Simulation summary

r2SCAN predicts that a neutral scandium-on-silicon antisite (next to 6 Sc and 3 Zr) in ScZrSi (P-62m, no. 189) (27 atoms/cell) has a mean outward shift of the defect site's first shell of neighbours of 0.082 Å and a largest shift of a host atom of 0.176 Å.
r²SCAN+SOC gives a (11-20) slab of InSnBi (P3m1, no. 156) (thickness t = 5.1 Å) a work function of 3.85 eV.
PBEsol+SOC predicts that a (001) slab of Cs<sub>4</sub>RuO<sub>4</sub> (I4/m, no. 87) (thickness t = 5.9 Å) (remark: not the ground state; doubtful: it includes the strain energy of another functional's geometry) has a surface energy of 0.15 J/m².
PBEsol predicts that Sr<sub>2</sub>NiPt<sub>5</sub>Ga<sub>8</sub> (I4/mmm, no. 139) (near configuration) (remark: doubtful) has a density of states within about 0.4 eV of the Fermi level of 0.447 states/eV per atom.
r2SCAN predicts that a (001) slab of NbAu<sub>2</sub> (Cmcm, no. 63) (thickness t = 7.2 Å) has a surface energy of 1.17 J/m².
HSE12s predicts that a (100) thin film of K<sub>2</sub>CdSiTe<sub>4</sub> (slab thickness of about 13 Å, surface indexed in the ordered cell) has an ionization potential of 5.83 eV.
PBEsol+SOC gives K<sub>3</sub>CrO<sub>8</sub> (I-42m, no. 121) a largest spin moment on one atom of 1.097 μB and a largest orbital moment on one atom, in size of 0.029 μB.
PBEsol gives O substituting for N (site 1 of 2) in Ta4CN3 (P-6m2) (1 in 12) a substitution energy of -1.35 eV.
PET-OMat-S (machine-learned potential) gives a neutral iridium-site vacancy (7-fold site) in La<sub>3</sub>Ir<sub>7</sub>Cu<sub>2</sub> (C2/m, no. 12) (relative to the pure elements, supercell of 36 atoms) a formation energy of 1.69 eV.
HSE06 predicts that half-Heusler VRuSb has a calculated smallest direct gap of 1.781 eV.
r²SCAN+D3(BJ)-ATM gives Al substituting for Sn in ZnSnGe2O7 (C2) (1 in 4) a net spin moment of the cell of 1 μB and a largest spin moment on one atom of 0.118 μB.
PBEsol predicts that an arsenic-on-zinc substitution in stannite Cu<sub>2</sub>ZnSiTe<sub>4</sub> (sublattice concentration 1/4) has a substitution energy of 1.99 eV.
MS1 predicts that a sheet of Sc2Bi2Sb2Te9 has an electron affinity of 4.16 eV.
PBEsol gives a neutral ruthenium-site vacancy (next to 2 Ir and 10 Ru) in Ru<sub>5</sub>Ir (P-62m, no. 189) (36 atoms/cell) a density of states within about 0.4 eV of the Fermi level of 0.858 states/eV per atom.
HSE06 predicts that the (110) surface of Pt3Ag5 (P4/mmm) (9.9 Å film) (remark: doubtful: it includes the strain energy of another functional's geometry) has a surface energy of 1.16 J/m².
r2SCAN gives a neutral nitrogen self-interstitial in In<sub>3</sub>N<sub>2</sub>P (P1, no. 1) (24 atoms/cell) (remark: doubtful: the moment doesn't fit the electron count, so bands are partly filled on this k-mesh) a net spin moment of the cell of 1.114 μB and a largest spin moment on one atom of 0.273 μB.
r2SCAN gives Rb<sub>2</sub>PoCl<sub>6</sub> (I4/m, no. 87) a formation energy of -1.56 eV per atom.
PBEsol gives Bi substituting for Pb (site 2 of 3) in Pb4SeTe3 (Pmmm) (1 in 16) (remark: doubtful) a substitution energy of 0.56 eV.
HSE06+D3(BJ) predicts that HfTe<sub>2</sub>Se (Pm, no. 6) has an energy of mixing from HfTe3 and HfSe3 in the P-1 structure of 25.74 meV/atom.
r2SCAN gives a (0001) slab of Mg<sub>2</sub>Sc<sub>2</sub>Ag<sub>3</sub> (R-3m, no. 166) (thickness t = 14.2 Å) a surface energy of 0.83 J/m².
PBEsol gives Ge substituting for Sb (site 2 of 4) in a sheet of In2Sb4Se4Te5 (1 in 8) a work function of 5.16 eV.
HSE06 gives a zinc-on-aluminum substitution (site 4 of 5) in Ca<sub>2</sub>AgAl<sub>7</sub> (C222, no. 21) (sublattice concentration 1/21) a density of states within about 0.4 eV of the Fermi level of 0.227 states/eV per atom.
r²SCAN+D4 predicts that CsO (Cmce, no. 64) has a calculated band gap of 2.30 eV.
r2SCAN predicts that Mg<sub>6</sub>RhAg<sub>2</sub> (P-3m1, no. 164) has a density of states within about 0.2 eV of the Fermi level of 0.363 states/eV per atom.